{"compound": "freestanding (110)-oriented rutile TiO2 (P42/mnm) film 6 cation layers thick", "system": "p(2×1), clean surfaces, 1 substitutional Mg at Ti sites with 1 O vacancy per 38 Å² cell, dopants in the middle of the film", "method": "one-shot HSE06 on r²SCAN+rVV10 orbitals and geometries", "remark": "not checked against measurements; the k-mesh can miss a band edge", "ionisation energy (face with the higher vacuum level) [eV]": 8.44, "ionisation energy (face with the lower vacuum level) [eV]": 8.09}
{"compound": "gas-phase protolysis Nb((CH3)3CN)(N(CH3)2)3 + (CH3)2NNH2 → Nb(CH3N(CH3)NH)((CH3)3CN)(N(CH3)2)2 + HN(CH3)2", "method": "PBE0-D3(BJ)//ωB97X-D3(BJ)", "remark": "the same calculation in ωB97M-V missed its lab check on transition metals' reaction enthalpies", "reaction enthalpy at 298 K [kJ/mol]": -31.2}
{"compound": "amorphous multicomponent oxide with In, Ga and Zn cations in a mole ratio of 2:1:3", "system": "Zn atom (bonded to 4 O at 1.88 to 2.03 Å), quenched structure 4, no defects", "method": "r²SCAN with semicore states", "remark": "such values missed their lab check; a learned potential made the glass", "quadrupole coupling C_Q of ⁶⁷Zn [MHz]": -23.7}
{"compound": "β-Ga2O3", "space_group": "C2/m, No. 12", "system": "Se on the O site, charge +1, spin 1/2, on the O site with 3 Ga at a mean 1.91 Å, about C1 symmetry, nucleus: Ga with 5 O at 1.91 to 2.07 Å and 1 Se at 2.51 Å, 2.51 Å from the atom with the most spin", "method": "PBEsol on HSE06 geometries", "remark": "this charge is never the stable one; the isotropic part lacks core polarization", "isotropic ⁶⁹Ga hyperfine coupling a [MHz]": 52.6, "axial ⁶⁹Ga hyperfine coupling b (A∥ = a + 2b) [MHz]": 10.2}
{"compound": "reaction Si(CH3)3(N(C(CH3)(NCH(CH3)2))(CH(CH3)2))* → Si(CH3)2(N(C(CH3)(NCH(CH3)2))(CH(CH3)2))* + CH3* on Co(0001)", "method": "RPBE//rev-vdW-DF2", "remark": "the reactant is unbound in this method, so this means little", "activation barrier from the adsorbed reactant [eV]": 3.11}
{"compound": "amorphous Ga-Zn oxide (Ga:Zn = 1:1)", "system": "O atom (bonded to 3 Ga; 3.61 Å from the defect) at interstitial H (charge -1; as H on metal; nearest metals Zn at 1.6 Å, Zn at 2.0 Å, Zn at 3.2 Å, Ga at 3.2 Å and Zn at 3.5 Å)", "method": "r2SCAN", "remark": "such values missed their lab check; a learned potential made the glass; usually not the lowest form at this charge", "quadrupole coupling C_Q of ¹⁷O [MHz]": 5.65, "field-gradient asymmetry η": 0.46}
{"compound": "Ni(CO)4* → Ni(CO)3* + CO* on the (110) face of NiAl, Al/Ni-terminated, with 2.1 CH3CH(CH2)CH3 nm⁻² preadsorbed", "system": "simulation cell of 0.94 nm² in the surface plane", "method": "optB88-vdW//rev-vdW-DF2", "remark": "the same calculation in rev-vdW-DF2 missed its lab check on clean surfaces' barriers; no saddle, as the path falls straight to the products", "energy of the proposed path's top relative to the gas-phase reactant [eV]": -1.48}
{"compound": "interstitial S in the Nb(110) subsurface", "system": "S: 1.6 at./nm², strongest-binding site 2.15–4.3 Å deep", "method": "rev-vdW-DF2", "largest displacement of a host atom [Å]": 0.75, "strain energy of the host lattice [eV]": 2.28}
{"compound": "amorphous oxide of Ga and Zn in the atomic ratio 1:2", "system": "O atom (neighbours Ga at 1.82 Å (which has 3 O), Zn at 1.97 Å (5 O), Zn at 2.04 Å (4 O); 2.98 Å from the defect) at an O vacancy holding one H (charge 0; as H on metal; the missing O was bonded to 1 Ga and 2 Zn; nearest metals Zn at 1.2 Å, Ga at 1.7 Å, Zn at 2.5 Å, Zn at 3.3 Å and Ga at 3.4 Å)", "method": "r2SCAN", "remark": "a learned potential made the glass; it may ionize in a larger cell; this form is never the stable one in HSE06", "net s spin on the atom (in its PAW sphere) [electrons]": 0.006, "net p spin on the atom (in its PAW sphere) [electrons]": 0.058}
{"compound": "α-Al2O3", "space_group": "R-3c, No. 167", "system": "Te on the O site, spin magnetic moments of 0 and 1 μB in charge states +4 and +3, respectively", "method": "r2SCAN", "remark": "it has rearranged away from the named sites; one charge is never the lowest (negative U); an unsure charge correction; this method missed its lab check", "transition level above valence band (+4/+3) [eV]": 2.57, "transition level below conduction band (+4/+3) [eV]": 4.58}
{"compound": "formation of N2* and O* from N2O* on the Ir(111) slab with Cp preadsorbed at a surface density of 1.9 nm⁻²", "system": "simulation cell of 1.61 nm² in the surface plane", "method": "rev-vdW-DF2", "remark": "not checked against measurements; the layer rearranges into a lower form than its reference; the layer has a lower arrangement that the search missed", "reaction energy (each species adsorbed separately) [eV]": -2.03}
{"compound": "the reaction Rh(C2H4)(Cp)* → Rh(C2H4)* + (Cp)* on Rh(100)", "method": "rev-vdW-DF2", "remark": "this method missed its lab check; a bond is so stretched that an adsorbate may be little more than its pieces; a pose with a barely broken bond is lower; the barrier may be far too high, as the path may not begin at the reactant's lowest pose", "activation barrier from the adsorbed reactant [eV]": 0.75}
{"compound": "α-cristobalite SiO2(101) with 4.9 single silanols per nm²", "system": "O atom (in CH5O3Si; bonded to 2 O) of the adsorbed product of the step O-SiH2Me* + O3 → O-SiHMe(OOOH)* (earlier: SiH3Me binds at O-H and loses H as H2), coverage 0.61 per nm²", "method": "r²SCAN on r²SCAN+rVV10 geometries", "remark": "the product may have lower forms; less sure, as electrons probably drifted into a level that the hole pulls down", "Bader charge of O (with the core hole, counting its charge) [e]": 0.05, "adsorbate's gain of Bader electrons with the core hole (which overstates the charge transfer)": 0.10}
{"compound": "fluorinated (111) surface of cubic bixbyite In2O3, 3.4 F atoms/nm²", "system": "ligand transfer F* + Al(CH3)3 → CH3* + AlF(CH3)2, which hands CH3 to a top In atom (originally bonded to 3 O and 3 F; already with 2 CH3 in place of as many F; already 2.7 Å from its original site), lateral cell area of 1.78 nm²", "method": "RPBE//r²SCAN+rVV10", "remark": "r2SCAN+rVV10 missed its lab check on barriers; a higher saddle may lie on the way", "transition-state energy (relative to the separated reactants) [eV]": -0.20}
{"compound": "a-HfO2 (6.7 OH/nm²)", "system": "B atom (bonded to 3 H, and to O of the surface) of intact adsorbed BH3, coverage = 0.84/nm2", "method": "r²SCAN on r²SCAN+rVV10 geometries", "remark": "one small patch, and a learned potential made the glass", "Bader charge of B (ground state) [e]": 1.92, "Bader charge of B (with the core hole, counting its charge) [e]": 0.41, "adsorbate's gain of Bader electrons with the core hole (which overstates the charge transfer)": 0.54}
{"compound": "bare p(2×2)-reconstructed Si0.5Ge0.5(100) surface with buckled dimers", "system": "one impact of a neutral 50 eV Ar atom, polar angle 55° from the surface normal, flight line 1.65 Å from Ge at the top and 1.99 Å from Ge 1.5 Å down from the top, slab temperature 0 K, depth = distance below the highest host atom, negative if above", "method": "r²SCAN molecular dynamics", "remark": "one trajectory, not a mean", "kinetic energy of the projectile (at 0.8 fs) [eV]": 50.00, "kinetic energy of the projectile (at 5 fs) [eV]": 49.92, "kinetic energy of the projectile (at 9.2 fs) [eV]": 49.45, "kinetic energy of the projectile (at 13.4 fs) [eV]": 47.96, "kinetic energy of the projectile (at 17.8 fs) [eV]": 45.28, "kinetic energy of the projectile (at 22.2 fs) [eV]": 43.32}
{"compound": "La2O3 glass", "system": "reaction La-O + HBr → La-Br + H-O of one molecule with one La-O bond, reaction at one typical 2.41 Å bond, where the attacked La has 6 O ligands and the departing O binds 4 La at 95°, 98° and 110° to that bond", "method": "r²SCAN+rVV10", "remark": "this method missed its lab check on reaction energies; a learned potential made the glass; other bonds change too; the search is unsure in glasses with a metal; the molecule falls apart with no barrier; the attacked bond doesn't fully break", "reaction energy (from the free gas and the empty glass, negative if favourable) [eV]": -1.20}
{"compound": "RuO2", "space_group": "P42/mnm, No. 136", "system": "C bound to the O vacancy, C coordinated by 3 Ru, vacancy formation energy included, C from CH4 releasing H2, removed O referenced to elemental O", "method": "r2SCAN", "remark": "not checked against measurements; run without spin, though r2SCAN would give the crystal moments", "solution energy (without zero-point energy) [eV]": 5.27, "solution energy (with zero-point energy) [eV]": 4.71}
{"compound": "a single Ag adatom on W(211)", "method": "transition-state theory on PBEsol", "remark": "the same calculation in r2SCAN+rVV10 missed its lab check on barriers; the search for paths was incomplete; a saddle lies slightly off the traced path", "rate per path of hopping in the easiest direction (25 °C) [s⁻¹]": 4.6e+07, "rate per path of hopping in the easiest direction (100 °C) [s⁻¹]": 3.4e+08, "rate per path of hopping in the easiest direction (250 °C) [s⁻¹]": 3.4e+09, "rate per path of hopping in the easiest direction (400 °C) [s⁻¹]": 1.2e+10}
{"compound": "amorphous multicomponent oxide with In, Ga and Zn cations in a mole ratio of 4:1:1", "system": "In atom (bonded to 6 O; 3.11 Å from the defect) at interstitial H (charge -1; as H on metal; nearest metals In at 1.8 Å, In at 2.1 Å, Zn at 3.0 Å, In at 3.1 Å and In at 3.4 Å)", "method": "HSE06 on r²SCAN geometries", "remark": "such values missed their lab check, which had only other elements; a learned potential made the glass; usually not the lowest form at this charge", "quadrupole coupling C_Q of ¹¹⁵In [MHz]": 205}
{"compound": "zinc-blende GaP", "space_group": "F-43m", "system": "Sb on Ga's site, charge +2, atom: Sb with 4 P at 2.49 Å, part of the defect", "method": "r²SCAN ΔSCF", "remark": "such values missed their lab check, which had only other elements; one k-point can split like atoms by about 0.3 eV", "core-level Sb 3d binding-energy shift (relative to Sb on Ga's site at charge 0) [eV]": 1.93, "initial-state part of the Sb 3d shift (relative to Sb on Ga's site at charge 0) [eV]": 1.95, "final-state (screening) part of the Sb 3d shift (relative to Sb on Ga's site at charge 0) [eV]": -0.02}
{"compound": "the aqueous cleavage of the Ti-O bond of Ti(OH)3-OTi(OH)3 (a cluster model of TiO2) by oxalic acid", "system": "3 further explicit waters, etchant at 1 mol/L, a path on which the metal first binds the new group", "method": "ωB97M-V/SMD//B3LYP-D4", "remark": "this method missed its lab check; the metal has fewer neighbors than in many solids, so may react far more easily than its film; the metal may hold too few waters; ωB97M-V's barriers on metals are below measured ones; forms with a further bridge, which can be much lower, were left out", "gas-phase electronic part of the Gibbs energy barrier at 25 °C [kJ/mol]": 62.3, "continuum solvation part of the Gibbs energy barrier at 25 °C [kJ/mol]": -12.5, "zero-point part of the Gibbs energy barrier at 25 °C [kJ/mol]": -0.2, "thermal enthalpy part of the Gibbs energy barrier at 25 °C [kJ/mol]": -1.4, "entropic (-TΔS) part of the Gibbs energy barrier at 25 °C [kJ/mol]": 2.8}
{"compound": "amorphous oxide of In and Zn in the atomic ratio 1:5", "system": "O atom (bonded to 4 Zn; 3.46 Å from the defect) at an O vacancy holding one H (charge -1; as H on metal; the missing O was bonded to 2 In and 1 Zn; nearest metals In at 1.7 Å, Zn at 1.8 Å, In at 2.6 Å, Zn at 2.8 Å and In at 3.0 Å)", "method": "r2SCAN", "remark": "such values missed their lab check; a learned potential made the glass; it may ionize in a larger cell; metals trap two of the electrons, and in HSE06 such forms are almost never as stable as charge +1", "quadrupole coupling C_Q of ¹⁷O [MHz]": -2.70, "field-gradient asymmetry η": 0.54}
{"compound": "β-PbF2 (111) facet", "system": "reaction Pb* + 2 F* + SiI4(g) → Pb vacancy + PbFI(g) + SiFI3(g) at a top Pb atom (originally bonded to 7 F), lateral cell area of 1.35 nm²", "method": "HSE06-D3(BJ)//r²SCAN+rVV10", "remark": "r2SCAN+rVV10 missed its lab check on which materials etch; may include a rearrangement of the surface; the vacancy's form may be peculiar to r2SCAN+rVV10", "overall reaction energy per atom removed [eV]": 2.05}